Computed values

| formula | case | method | remark | result |
|---|---|---|---|---|
| amorphous InGaZnO_x (In/Ga/Zn molar ratio 1/4/1) | mean spectrum of 8 random O atoms, defect-free quenched configuration #5, spectral broadening 1 eV, measured ZnO peak used as the energy calibration standard | LAK with a full core hole on r2SCAN geometries | not checked against measurements; a learned potential made the glass | peak photoabsorption cross section in the single-peaked O K-edge spectrum 0.99 Mb |
| wurtzite AlN | Ge–O complex (GeAl–ON), charge -1, spin 1/2, about C1 symmetry, nucleus: Al with 1 O at 1.84 Å and 3 N at 1.90 to 1.96 Å, 2.77 Å from the atom with the most spin | HSE06 | this charge is never the stable one; the isotropic part lacks core polarization | ²⁷Al isotropic hyperfine coupling constant 65.6 MHz; ²⁷Al dipolar hyperfine coupling b (A∥ = a_iso + 2b) 10.5 MHz |